Calculated properties

Crystal	System	Theory	Remark	Quadrupole coupling C_Q of ¹⁷O [MHz]	Field-gradient asymmetry η
amorphous InGaZnO4 of low density (5.24 g/cm³)	O atom (bonded to 2 In and 2 Zn; to 2 In and 1 Zn without the defect; 2.37 Å from the defect) at interstitial H (charge -1; as H on metal; nearest metals In at 1.8 Å, In at 1.9 Å, Zn at 2.6 Å, Ga at 2.8 Å and In at 3.4 Å)	r²SCAN	such values missed their lab check; a learned potential made the glass; usually not the lowest form at this charge; includes a lasting rearrangement of the glass	-2.38	0.86